DFT results

free pair of neutral beryllium and tantalum atoms, most stable electronic state found, E = 0 for the dissociated atoms / scalar-relativistic r2SCAN (remark: not checked against measurements) / pair interaction energy at an interatomic distance of 0.15 Å 8663.3 eV / pair interaction energy at an interatomic distance of 0.2 Å 4776.3 eV / pair interaction energy at an interatomic distance of 0.25 Å 2893.5 eV / pair interaction energy at an interatomic distance of 0.3 Å 1884.6 eV / pair interaction energy at an interatomic distance of 0.35 Å 1283.9 eV / pair interaction energy at an interatomic distance of 0.4 Å 897.7 eV